- hydroxylated α-cristobalite SiO2(101) (4.9 OH/nm², single silanols), etch step (*O)SiF2(CH3) + HF(g) + NH3(g) → *OH + NH3(g) + SiF3(CH3)(g) (HF breaking the last Si-O back bond, with NH3 as the proton's relay), lateral cell size: 1.63 nm²: HSE06-D3(BJ)//r2SCAN+rVV10 with a ωB97M-V cluster correction (remark: not checked against measurements; a proton is already shared or passed in the adsorbed state) E_coads (both molecules before reaction, negative when bound) -1.61 eV
- β-Si3N4(0001) surface with 6.0 NH2 and 6.0 NH groups per nm², etch step (*N)SiF3 + HF(g) + HF(g) → *NH + HF(g) + SiF4(g) (HF breaking the last Si-N back bond, with a second HF as the proton's relay; once the site has reacted with 2 HF; the site also has a dative bond), in-plane supercell area: 1.50 nm2: RPBE//r2SCAN+rVV10 (remark: not checked against measurements; a proton is already shared or passed in the adsorbed state; other bonds change too; the reference surface relaxed to a lower form) E_coads of both molecules before reaction (negative if bound) -1.06 eV